compound & system & theory & remark & result \\
\hline
decomposition of Si$_{2}$Cl$_{6}$* to SiCl$_{2}$SiCl$_{3}$* + Cl* over silicon-terminated C54 TiSi$_{2}$(111) with additional preadsorbed silicon (8.8 atoms/nm²) & lateral cell area: 1.36 nm² & rev-vdW-DF2 & not checked against measurements & ΔE$_{rxn}$ (species adsorbed separately) -0.64 eV \\
reaction cyclo[C(CH3)(Si)CHCHCHCH]* → (MeCp)* + Si* on Sc/Si-terminated ScSi(010) (axes c < a < b) & - & r²SCAN+rVV10//rev-vdW-DF2 & not checked against measurements & ΔE$_{rxn}$ (species adsorbed separately) -1.82 eV \\
reaction Ru(chd)(CO)3* → Ru(chd)(CO)2* + CO* on Ru/Si-terminated CsCl-type RuSi(110) & chd: 1,3-cyclohexadiene & optB88-vdW//rev-vdW-DF2 & this method puts whole depositions too far uphill & ΔE$_{rxn}$ (species adsorbed separately) -1.12 eV \\
elementary step CHCHNH* + * → CHCHN* + H* on Ni$_{2}$Al$_{3}$(10$\bar{1}$1) with Al termination & - & r²SCAN+rVV10//rev-vdW-DF2 & not checked against measurements & ΔE$_{rxn}$ (species adsorbed separately) 0.02 eV \\
transfer of the cyclic CCHCHCHCH ligand from adsorbed Rh(cyclo[CCHCHCHCH])(CO)$_{2}$ to the Rh(100) surface, giving Rh(CO)$_{2}$* and cyclo[CCHCHCHCH]* & - & rev-vdW-DF2 & this method puts whole depositions too far uphill; an adsorbate's ring lies on the surface, and has nearly left its metal & ΔE$_{rxn}$ (species adsorbed separately) 0.59 eV \\
the reaction SiCl2I* → SiClI* + Cl* on Si-terminated Mo5Si3(110) & - & rev-vdW-DF2 & not checked against measurements & ΔE$_{rxn}$ (species adsorbed separately) -0.85 eV \\
bare m-WO$_{3}$(001) surface & etch step *W + *OH + HBr(g) → *W-Br + H2O(g) (HBr turning OH into H2O; once the site has reacted with 1 HBr), A = 1.08 nm² per surface cell & r²SCAN+rVV10 & not checked against measurements; other bonds change too & overall reaction energy at the most favorable site found, separated reactants to separated products 0.25 eV \\
CH$_{3}$CH$_{2}$I* dissociation to C$_{2}$H$_{5}$* and I* on the Ru(0001) surface at a Cp precoverage of 1.9 nm⁻² & lateral cell area: 1.59 nm² & RPBE//rev-vdW-DF2 & not checked against measurements & ΔE$_{rxn}$ (species adsorbed separately) -1.13 eV \\
non-crystalline SiCN hydrogenated to 21 at.% H (cell formula Si$_{46}$N$_{32}$C$_{26}$H$_{28}$) & reaction Si-N + H2 → Si-H + H-N of one molecule with one Si-N bond, single site selected for low E$_{TS}$, d(Si–N) = 1.87 Å, attacked Si bonded to 3 N + 1 C, leaving N to 3 Si, ∠Si–N–Si = 108° and 133° from this bond & rev-vdW-DF2 on r²SCAN+rVV10 geometries & the same calculation in r2SCAN+rVV10 missed its lab check on reaction energies; the glass is a bond-switching model; this glass's gap and easiest reactions may be those of defects & energy of the product minus that of the free molecule plus the empty glass -0.26 eV \\
clean Ge(001)-(2×1) apart from the reaction site & reaction SiHCl2* → SiHCl* + Cl* (decomposition of an adsorbed fragment; the group's Cl moves to a surface Ge atom that is three or more bonds from its site, and its Si atom bonds to a surface Ge atom that is two bonds from its site) at the two atoms of one dimer (Ge-SiHCl2 and Ge-H), lateral cell area of 2.56 nm² & RPBE//r²SCAN+rVV10 & not checked against measurements; the reference surface relaxed to a lower form & energy of reaction to the product, lowest-energy site found 0.02 eV \\
reaction iPr-amd* → CH3CH(CH3)NCCH3* + CH3CH(CH3)N* on Al/Cu-terminated θ-CuAl2(101) & iPr-amd: N,N'-diisopropylacetamidinate & rev-vdW-DF2 & not checked against measurements & ΔE$_{rxn}$ (species adsorbed separately) -0.44 eV \\
elementary step N$_{2}$O* → N$_{2}$* + O* on O-covered Ir(111) with 9.7 preadsorbed O atoms per nm² & lateral cell area: 1.03 nm² & RPBE//rev-vdW-DF2 & not checked against measurements; the search may have missed a lower arrangement of the layer & ΔE$_{rxn}$ (species adsorbed separately) -0.69 eV \\
the reaction SiF3I* → SiF3* + I* on Co/Si-terminated CoSi2(110) & - & r²SCAN+rVV10//rev-vdW-DF2 & not checked against measurements & ΔE$_{rxn}$ (species adsorbed separately) -1.42 eV \\
elementary step AlF$_{2}$* → AlF* + F* on D0₂₃-type ZrAl$_{3}$(110) with Al termination & - & RPBE//rev-vdW-DF2 & this method puts whole depositions too far uphill & ΔE$_{rxn}$ (species adsorbed separately) 0.29 eV \\
AlN(10$\bar{1}$0) with NH$_{2}$ on every surface Al and H on every surface N, one per atom & reaction N-AlEt2* + NH2 → N-AlEt(NH2)* + Et (ligand's substitution by a radical; following N-H* + AlEt3 → N-AlEt2* + C2H6; the grafted Al is bonded to one N and one NH2 of the surface), lateral cell area of 0.93 nm² & RPBE//r²SCAN+rVV10 & not checked against measurements & energy of reaction between isolated reactants and isolated products -1.71 eV \\
*CH$_{3}$CC → *CH$_{2}$CC + *H on the Al/Ru-terminated RuAl(110) facet & - & optB88-vdW//rev-vdW-DF2 & not checked against measurements & ΔE$_{rxn}$ (species adsorbed separately) 0.20 eV \\